Calculated properties

reaction Ir(CH3C(O)CHC(CH2)O)(acac)* → Ir(acac)* + CH3C(O)CHC(CH2)O* on Si-terminated IrSi(011) (axes b < a < c), acac: acetylacetonate; RPBE//rev-vdW-DF2 (remark: the barrier may be far too high, as the path may not begin at the reactant's lowest pose); activation energy from the adsorbed reactant: 0.52 eV
the reaction NbCl5* → NbCl4* + Cl* on Si-terminated NbSi2(10-12) precovered with 7.8 Cl per nm², 1.53 nm² cell; optB88-vdW//rev-vdW-DF2 (remark: the same calculation in rev-vdW-DF2 missed its lab check on clean surfaces' barriers; the surface itself rearranges; the layer has a lower arrangement that the search missed; the saddle has no imaginary mode on a rigid slab; the layer rearranges into a higher form than its reference, and a lower one may exist); activation energy from the adsorbed reactant: 2.60 eV
reaction Ir(cod)(Cp)* → Ir(Cp)* + cod* on Ir(211) precovered with 1.6 (Cp) per nm², 1.82 nm² cell, cod: 1,5-cyclooctadiene; optB88-vdW//rev-vdW-DF2 (remark: the same calculation in rev-vdW-DF2 missed its lab check on clean surfaces' barriers; an adsorbate's ring lies on the surface, and has nearly left its metal; the barrier may be far too high, as the path may not begin at the reactant's lowest pose; the path may rise further; only an estimate, as no saddle converged); activation energy from the adsorbed reactant: 2.78 eV
the reaction AlH2(CH2CHCH2)* → AlH(CH2CHCH2)* + H* on Al-terminated NiAl(100); optB88-vdW//rev-vdW-DF2 (remark: the same calculation in rev-vdW-DF2 missed its lab check); activation energy from the adsorbed reactant: 0.43 eV; apparent activation barrier, referenced to the gas-phase reactant: -2.85 eV
elementary step *Al(acac) → *Al + *acac over Pt(111), acac: acetylacetonate; rev-vdW-DF2 (remark: this method missed its lab check); activation energy from the adsorbed reactant: 2.40 eV
SiCl3OC(CH3)(CHC(CH3)(O))* → SiCl2OC(CH3)(CHC(CH3)(O))* + Cl* on Co/Si-terminated CoSi2(110); rev-vdW-DF2 (remark: this method missed its lab check; a lower, chelated state may have been missed; DFT didn't follow the whole path); activation energy from the adsorbed reactant: 0.48 eV
reaction SiH2I2* → SiH2I* + I* on Si-terminated PtSi(011) (axes b < a < c) precovered with 3.8 CH3 per nm², 1.58 nm² cell; r2SCAN+rVV10//rev-vdW-DF2 (remark: the same calculation in rev-vdW-DF2 missed its lab check on clean surfaces' barriers); activation energy from the adsorbed reactant: 0.11 eV; activation energy of the reverse reaction from the separately adsorbed products: 1.94 eV; apparent activation barrier, referenced to the gas-phase reactant: -0.51 eV
reaction Ru(acac)2(CO)2* → Ru(CH3C(O)CC(CH3)O)(acac)(CO)2* + H* on Al-terminated RuAl(100) precovered with 4.3 C2H5 per nm², 1.61 nm² cell, acac: acetylacetonate; r2SCAN+rVV10//rev-vdW-DF2 (remark: the same calculation in rev-vdW-DF2 missed its lab check on clean surfaces' barriers); activation energy from the adsorbed reactant: 0.43 eV
the reaction WO(C2H4)Cl3* → WOCl3* + C2H4* on W(110); rev-vdW-DF2 (remark: this method missed its lab check; only an estimate, as no saddle converged); activation energy from the adsorbed reactant: 0.89 eV
the reaction CH3CNC(CH2)CH2* → CH3CNC(CH)CH2* + H* on Al/Cu-terminated θ-CuAl2(101); r2SCAN+rVV10//rev-vdW-DF2 (remark: the same calculation in rev-vdW-DF2 missed its lab check; the surface itself rearranges); activation energy from the adsorbed reactant: 1.55 eV
dissociation of adsorbed Si2H6 into 2 adsorbed SiH3 on the Si-terminated Mo3Si(110) surface precovered with 8.9 Si per nm², 1.35 nm² cell; rev-vdW-DF2 (remark: this method missed its lab check on clean surfaces' barriers); activation energy from the adsorbed reactant: 0.76 eV; activation energy of the reverse reaction from the separately adsorbed products: 1.89 eV; apparent activation barrier, referenced to the gas-phase reactant: 0.30 eV
decomposition of C2H5* into C2H4* and H* over Si/Ti-terminated TiSi2(131) in the C54 phase (lattice constants ordered a < b < c); rev-vdW-DF2 (remark: this method missed its lab check); activation energy from the adsorbed reactant: 0.63 eV
reaction SiC(CH3)(NCH3)2* → Me-amd* + Si* on Ni/Si-terminated NiSi(010) (axes b < a < c), Me-amd: N,N'-dimethylacetamidinate; RPBE//rev-vdW-DF2 (remark: the surface itself rearranges; a pose that displaces a surface atom is lower); activation energy from the adsorbed reactant: 0.23 eV
the reaction HCHO* → HCO* + H* on Mo(110) precovered with 12.5 CO per nm², 1.12 nm² cell; RPBE//rev-vdW-DF2 (remark: the barrier may be too high, as the path starts above the reactants' lowest state; the reactant is unbound in this method, so this means little); activation energy from the adsorbed reactant: 0.58 eV
bond-breaking step CH3OH* → CH2OH* + hydrogen adatom on ruthenium (0001) with a preadsorbed CH2CHCHCH2 density of 2.0 nm⁻², 1.02 nm² cell; optB88-vdW//rev-vdW-DF2 (remark: the same calculation in rev-vdW-DF2 missed its lab check on clean surfaces' barriers); activation energy from the adsorbed reactant: 0.77 eV; activation energy of the reverse reaction from the separately adsorbed products: 0.89 eV
reaction Rh(C2H4)2(acac)* → Rh(C2H4)(acac)* + C2H4* on Rh(211) precovered with 4.5 Si per nm², 1.78 nm² cell, acac: acetylacetonate; r2SCAN+rVV10//rev-vdW-DF2 (remark: the same calculation in rev-vdW-DF2 missed its lab check on clean surfaces' barriers; the slab's lower magnetic state isn't used); activation energy from the adsorbed reactant: 0.80 eV; apparent activation barrier, referenced to the gas-phase reactant: -2.97 eV
reaction ZrCp2* → Zr(Cp)* + (Cp)* on Al-terminated D023-ZrAl3(110); r2SCAN+rVV10//rev-vdW-DF2 (remark: the same calculation in rev-vdW-DF2 missed its lab check; the saddle is mainly another motion than the bond's breaking); activation energy from the adsorbed reactant: 0.37 eV
reaction Al(Me-amd)Cl2* → Al(Me-amd)Cl* + Cl* on Al-terminated Ni2Al3(10-11), Me-amd: N,N'-dimethylacetamidinate; RPBE//rev-vdW-DF2 (remark: the barrier may be far too high, as the path may not begin at the reactant's lowest pose); activation energy from the adsorbed reactant: 0.16 eV; apparent activation barrier, referenced to the gas-phase reactant: -0.60 eV
H loss from CHOH* to give HCO* and H* on the N-terminated (10-11) facet of epsilon-TaN; optB88-vdW//rev-vdW-DF2 (remark: the same calculation in rev-vdW-DF2 missed its lab check); activation energy from the adsorbed reactant: 0.53 eV
the reaction CuI* → Cu* + I* on Al/Cu-terminated η2-CuAl(001) (axes b < c < a); r2SCAN+rVV10//rev-vdW-DF2 (remark: the same calculation in rev-vdW-DF2 missed its lab check; the saddle has no imaginary mode on a rigid slab); activation energy from the adsorbed reactant: 0.61 eV; apparent activation barrier, referenced to the gas-phase reactant: -3.03 eV
reaction TiCpCl3* → TiCl3* + (Cp)* on Al-terminated γ-TiAl(110) precovered with 5.8 C2H5 per nm², 1.37 nm² cell; r2SCAN+rVV10//rev-vdW-DF2 (remark: the same calculation in rev-vdW-DF2 missed its lab check on clean surfaces' barriers; the surface itself rearranges; the energy of spin polarization is rev-vdW-DF2's; the layer rearranges into a higher form than its reference, and a lower one may exist; may include a further rebuilding of the surface; only an estimate, as no saddle converged; the slab's lower magnetic state isn't used); activation energy from the adsorbed reactant: 4.05 eV; apparent activation barrier, referenced to the gas-phase reactant: 3.44 eV
the reaction CH2CHCH2O* → CH2CHCH2* + O* on Ni(111); rev-vdW-DF2 (remark: this method missed its lab check); activation energy from the adsorbed reactant: 0.48 eV
the reaction SiH3Cl* → SiH3* + Cl* on Si-terminated tetragonal MoSi2(112) precovered with 4.0 N(CH3)2 per nm², 1.24 nm² cell; r2SCAN+rVV10//rev-vdW-DF2 (remark: the same calculation in rev-vdW-DF2 missed its lab check on clean surfaces' barriers; the barrier may be too low, as DFT didn't follow the whole path); activation energy from the adsorbed reactant: 1.55 eV; apparent activation barrier, referenced to the gas-phase reactant: 1.21 eV
the reaction Sc(MeCp)3* → Sc(MeCp)2* + (MeCp)* on Al/Sc-terminated Al3Sc(111) precovered with 6.9 CH3 per nm², 2.03 nm² cell; rev-vdW-DF2 (remark: this method missed its lab check on clean surfaces' barriers; only an estimate, as no saddle converged); activation energy from the adsorbed reactant: 1.95 eV; apparent activation barrier, referenced to the gas-phase reactant: 1.37 eV
the reaction Ni(CH2CHCH2)(Cp)* → Ni(CH2CCH2)(Cp)* + H* on Si-terminated NiSi2(111) precovered with 5.2 I per nm², 1.15 nm² cell; RPBE//rev-vdW-DF2 (remark: the reactant is unbound in this method, so this means little); activation energy from the adsorbed reactant: 1.39 eV
surface reaction SiI2OCH(CH3)2_ads → CH3CH(CH3)O_ads + SiI2_ads at the Si/Ti-terminated (0001) surface of Ti5Si3; rev-vdW-DF2 (remark: this method missed its lab check; the program warned about an electronic state; the saddle has no imaginary mode on a rigid slab); activation energy from the adsorbed reactant: 1.00 eV